At the PBEsol level, monoclinic Li3Pd7 in #12 shows a volume of 13.9 Å³/atom. According to r²SCAN, tetragonal CdK2Cl2Br2 in #139 has a mean electron mass of 0.47 m_e. According to optPBE-vdW, triclinic C11H20N2Se3 in #1 (remark: doubtful) has a mean electron mass of 3.74 m_e. According to PBEsol, tetragonal MgC2 in #136 (under biaxial strain of +1.5% in the (110) plane) has a volume of 12.9 Å³/atom.